Calculated properties

With optB88-vdW//rev-vdW-DF2, we obtain for CH3CH2I* → CH3CHI* + H* on Ru(0001) with 1.9 chd per nm² (1.59 nm² cell, chd: 1,3-cyclohexadiene) (remark: the same calculation in rev-vdW-DF2 missed its lab check on clean surfaces' barriers; only an estimate, as no saddle converged; the clean surface's cell may differ in width; the clean surface's value is doubtful; further bonds break past the saddle; the top lies below the separated reactants or products) a ΔΔE_TS (covered − clean, each vs. gas phase) of 0.53 eV.
Calculations on the reaction CH3OH* → CH3* + OH* on Rh(111) precovered with 1.9 (MeCp) per nm² (1.57 nm² cell) with r2SCAN+rVV10//rev-vdW-DF2 (remark: the same calculation in rev-vdW-DF2 missed its lab check on clean surfaces' barriers; the slab's lower magnetic state isn't used; it binds differently on the clean surface; the clean surface's cell may differ in width) yield a ΔΔE_TS (covered − clean, each vs. gas phase) of 0.28 eV.
Calculations on the formation of NO* and N* from N2O* on the Ir(111) slab with EtCp preadsorbed at a surface density of 1.9 nm⁻² (1.61 nm² cell) with rev-vdW-DF2 (remark: this method missed its lab check on clean surfaces' barriers; the clean surface's cell may differ in width) yield a ΔΔE_TS (covered − clean, each vs. gas phase) of 0.02 eV.
With r2SCAN+rVV10//rev-vdW-DF2, we obtain for the reaction of adsorbed MoO2Br2 with adsorbed B to give adsorbed MoO2Br and adsorbed BBr on Mo(321) pre-covered with 16.2 B atoms per nm² (1.11 nm² cell) (remark: the same calculation in rev-vdW-DF2 missed its lab check on clean surfaces' barriers; the search may have missed a lower arrangement of the layer) a ΔΔE_TS (covered − clean, each vs. gas phase) of 3.41 eV.